Compound; Symmetry; Theory; Result
Au2GeTe; R-3m; r²SCAN; "Au 5d electron count per atom (filled states) 9.6; occupied Au 5d band center relative to the Fermi level -4.75 eV; Ge 4s electron count per atom (filled states) 1.7; occupied Ge 4s band center relative to the Fermi level -8.45 eV; Ge 4p electron count per atom (filled states) 2.7; occupied Ge 4p band center relative to the Fermi level -3.75 eV"
hexagonal PtScY; P-62m, No. 189; r²SCAN; DOS(EF) 1.03 per eV per atom
triclinic C16H20N2OS; P-1, No. 2; r2SCAN+rVV10; "N 2p electron count per atom (filled states) 3.6; occupied N 2p band centre relative to the VBM -4.79 eV; S 3p electron count per atom (filled states) 3.8; occupied S 3p band centre relative to the VBM -2.60 eV"
orthorhombic Al2WV5; Pbam, No. 55; r²SCAN; total magnetic moment per atom 0.09 μB/atom
triclinic NaAt·2H2O; P-1, No. 2; r2SCAN+rVV10; "EFG Vzz (Na) -0.86 ×10²¹ V/m²; quadrupole asymmetry parameter for sodium 0.19; absolute value of eQV_zz/h at the sodium nucleus 2.17 MHz; Na NQR frequency ν_NQR (highest line) 1.09 MHz; EFG Vzz (At) 8.31 ×10²¹ V/m²; quadrupole asymmetry parameter for astatine 0.71"
triclinic AlMnO3; P-1, No. 2; r2SCAN+U; "elastic shear modulus 113 GPa; Young's modulus (Y) 288 GPa; Poisson's ratio σ 0.27; density 4.58 g/cc; bulk modulus −V(∂P/∂V) 206 GPa; universal anisotropy 0.38"
ScZr2Zn; I4/mmm; r²SCAN; "Sc 3d electron count per atom (filled states) 1.9; occupied Sc 3d band center relative to the Fermi level -1.33 eV; Zr 4d electron count per atom (filled states) 3.3; occupied Zr 4d band center relative to the Fermi level -1.30 eV; Zn 3d electron count per atom (filled states) 9.9; occupied Zn 3d band center relative to the Fermi level -7.28 eV"
tetragonal Mo4V5Nb; P4/mmm, No. 123; r²SCAN; "ratio of absorption cross-section to particle volume for a small sphere suspended in water at wavelengths of 400 to 700 nm 10 μm²/μm³; ratio of absorption cross-section to particle volume for a small sphere suspended in water at wavelengths of 700 to 1350 nm 4.1 μm²/μm³"
orthorhombic PdLa; Pnma, No. 62; r²SCAN; "elastic shear modulus 17.8 GPa; Young's modulus (Y) 49.5 GPa; Poisson's ratio σ 0.39; density 7.98 g/cc; bulk modulus −V(∂P/∂V) 71.7 GPa; universal anisotropy 0.48"
orthorhombic TaO2Cl; Cmcm, No. 63; r2SCAN+rVV10; "E above hull 9 meV atom⁻¹; cohesive energy (E_coh) 6.52 eV atom⁻¹; density 6.54 g/cc; SOC-corrected formation energy -2.682 eV atom⁻¹"
monoclinic PdCo2Ni4Se12; C2/m, No. 12; r2SCAN+rVV10; worst-axis ρ0λ 36.0 ×10⁻¹⁶ Ω m²
orthorhombic AgTlKCl4; Cmcm, No. 63; r2SCAN+rVV10; "Ag–Cl nearest-neighbor distance 2.48 Å; Tl–Cl nearest-neighbor distance 2.99 Å; K–Cl nearest-neighbor distance 3.06 Å"
Tl2Ni(SeO4)2·6H2O; P21/c; HSE06; max abs(m) in Ni atomic spheres 1.74 μB
tetragonal ordered AuIn0.5Ga1.5; P-4m2, No. 115; r²SCAN; "interband part of Im ε(ω) at a photon energy of 0.5 eV 69; interband part of Im ε(ω) at a photon energy of 0.75 eV 43; interband part of Im ε(ω) at a photon energy of 1 eV 32; interband part of Im ε(ω) at a photon energy of 1.25 eV 23; interband part of Im ε(ω) at a photon energy of 1.5 eV 19; interband part of Im ε(ω) at a photon energy of 2 eV 29"
C10H7Fe2NO7Se2; P-1; r2SCAN+rVV10; theoretical E_gap 2.41 eV
orthorhombic Tl5Ho3; Cmcm, No. 63; r²SCAN; K0 63 GPa